DFT results

According to DD-RSH-CAM with spin-orbit coupling, Zn2Al2S5 in C2, monoclinic has a calculated excess of the least direct gap over the band gap by DD-RSH-CAM of 0.16 eV.

At the r2SCAN meta-GGA level, K2SiTe5 in I4/mcm, tetragonal shows a volume of 34.8 Å³ per atom.

At the r²SCAN0 level, ThHf7O16 in Fm-3m shows a calculated band gap of 6.24 eV.

At the the study of adsorption in HSE06 (starting from r²SCAN+rVV10's structures) level, SnGeSe2(010) in Pmc21, orthorhombic shows an adsorption energy of H by HSE06 of 0.99 eV.

At the the study of adsorption in HSE06+D4 (starting from r²SCAN's structures) level, TaAl2(116) in I41/amd, tetragonal shows an adsorption energy of H by HSE06+D4 of -0.666 eV.

According to r²SCAN+rVV10, SrCu2As2(103) in I4/mmm, tetragonal has a work function of 3.80 eV.

According to r2SCAN meta-GGA, Zn16Si16Sb31N(201) in C2, monoclinic (remark: may be polar) has a surface energy of 0.64 J/m².

According to r2SCAN meta-GGA, a neutral V_Cd center in Mg2CdZn2S5 in Cmc21, orthorhombic has a change of the net moment by a vacancy of 0.00 μB.

At the DFT (PBEsol) level, YSc2Mg2 in Cmcm shows a shear modulus of 18 GPa and a Young's modulus of 49 GPa.

According to HSE06 hybrid DFT, ilmenite-type ZnTiO3 in R-3, rhombohedral has a calculated least direct gap of 4.79 eV. As measured, it has a band gap of 3.1 eV.

According to r²SCANh, GdInO3 in P63cm, hexagonal has a calculated least direct gap of 3.47 eV, a density of 7.42 g/cm³ and an energy above competing phases of -7 meV/atom.

According to band alignment in G0W0 (on r²SCAN's bands), Ba3TiO5(101) in I4/mcm, tetragonal (remark: about 2.0 eV less on a face of like energy) has an ionisation energy by G0W0 at the most stable face of 5.44 eV and an electron affinity by G0W0 at the most stable face of 0.70 eV.

At the DFT (PBEsol) level, Ta4Ni3(0001) in P6/mmm, hexagonal (without spin polarization) shows a surface energy of 2.45 J/m².

At the r2SCAN meta-GGA level, a F_i center in Ruddlesden-Popper Ba2ZrO4 shows a binding energy of one added F atom of 1.97 eV, a volume that one added F atom takes up of 9.5 Å³ and a change of the cell's net moment with one F atom added of 1 μB.

At the r2SCAN meta-GGA level, La2MgSi2 in P4/mbm shows a shear modulus of 45 GPa and a Young's modulus of 110 GPa.

At the r2SCAN meta-GGA level, HfPdCuIn in F-43m, cubic shows a bulk modulus of 148 GPa.

At the r2SCAN meta-GGA level, SrAl2O4 in R-3m, rhombohedral shows a shear modulus of 31 GPa and a Young's modulus of 82 GPa.

At the r2SCAN meta-GGA level, Ir2Pd in P-3m1, trigonal shows a volume of 14.4 Å³ per atom.

At the DFT (PBEsol) level, ZrNb2C3 in Immm, orthorhombic shows a volume of 11.5 Å³ per atom.

According to r2SCAN meta-GGA, a neutral V_Al center in Ga7AlAs8 in F-43m, cubic has a change of the net moment by a vacancy of 0.00 μB.

According to HSE06 hybrid DFT, Ra3Te2O9 in P63/mmc has a calculated band gap of 4.33 eV.

According to r²SCAN+rVV10, a neutral V_Se center in CsSmCdSe3 in Cmcm, orthorhombic (remark: 4f moments left out) has a change of the net moment by a vacancy of 0.00 μB.

At the r2SCAN meta-GGA level, the (010) surface of La7LuTa8O8N16 in Cm (remark: may be polar) shows a surface energy of 1.91 J/m².

According to the study of a defect in HSE06 (on r²SCAN's structures), a F_O center in gamma-TeO2 has a defect's acceptor level by HSE06, above the valence-band top of 2.86 eV, a defect's deepest level by HSE06, from the nearer band edge of 1.38 eV and a dopant donor level below the conduction-band bottom, by HSE06 of 1.38 eV.

According to r²SCAN+rVV10, LiGe3Te4 in Cmmm, orthorhombic has a density of 6.06 g/cm³, an energy above competing phases of 57 meV/atom, a cohesive energy of 3.20 eV/atom and a states at Fermi level of 0.44 per eV per atom.

According to r2SCAN meta-GGA, Fe4Zn in I4/m, tetragonal has a density of 7.90 g/cm³, an energy above competing phases of 31 meV/atom, a cohesive energy of 4.00 eV/atom and a states at Fermi level of 0.57 per eV per atom.

At the r2SCAN meta-GGA level, Ni7Ge in Cmmm, orthorhombic shows a density of 9.30 g/cm³, an energy above competing phases of 35 meV/atom, a cohesive energy of 4.64 eV/atom and a states at Fermi level of 0.84 per eV per atom.

At the HSE06 hybrid DFT level, CdSiAsP in I212121, orthorhombic shows an energy of formation of -0.23 eV per atom.

At the r2SCAN meta-GGA level, Li3CoFe2O6 in C2/m, monoclinic shows a volume of 8.7 Å³ per atom.

At the r²SCAN+rVV10 level, Ag8Hg16In7NbSe32 in P1 shows a shear modulus of 12 GPa and a Young's modulus of 32 GPa.

According to r2SCAN meta-GGA, ZrCo2B2 in I4/mmm, tetragonal has a density of 7.51 g/cm³, an energy above competing phases of 27 meV/atom, a cohesive energy of 6.09 eV/atom and a states at Fermi level of 0.34 per eV per atom.

At the r²SCAN+U level, Cu15Mg8NiO32 in C2/m shows a density of 4.62 g/cm³.